Calculations on the reaction Si-CH3 + HF → Si-F + CH4 of one molecule with one Si-CH3 bond in hydrogenated a-SiCN containing 39 atom % H (Si36N22C28H54 supercell) (at one 1.86 Å bond picked for a low transition state, with the attacked Si bonded to 2 N and 2 C, and the leaving C to 3 H and 1 Si at angles of 110°, 111° and 112° to the bond, before the molecule comes) with r²SCAN+rVV10 (remark: the glass is a bond-switching model) yield a Bader charge on the attacked Si atom of 2.98 e and an atoms-in-molecules (AIM) net charge of the leaving carbon of -0.79 e.